Computed values

HSE gives Tc on Ti's site in rutile TiO2 in P42/mnm (charge 0, spin 3/2, about D2h symmetry, nucleus: Tc with 6 O at 1.99 to 2.00 Å, part of the defect and with the most spin) (remark: transition-metal guests' couplings missed their lab check; the orbital term is left out, and may be large) a principal ⁹⁹Tc hyperfine value (smallest in size) of -322 MHz, a principal ⁹⁹Tc hyperfine value (middle in size) of -330 MHz, a principal ⁹⁹Tc hyperfine value (largest in size) of -336 MHz and a core-polarization part of the isotropic ⁹⁹Tc hyperfine coupling of -77.5 MHz.
HSE predicts that Tc_Mg in rock-salt magnesium oxide (charge 0, spin 1/2, about D4h symmetry, nucleus: Tc with 6 O at 2.15 to 2.21 Å, part of the defect and with the most spin) (remark: transition-metal guests' couplings missed their lab check; the orbital term is left out, and may be large) has a principal ⁹⁹Tc hyperfine value (smallest in size) of -229 MHz, a principal ⁹⁹Tc hyperfine value (middle in size) of -229 MHz, a principal ⁹⁹Tc hyperfine value (largest in size) of -626 MHz and a core-polarization part of the isotropic ⁹⁹Tc hyperfine coupling of -70.6 MHz.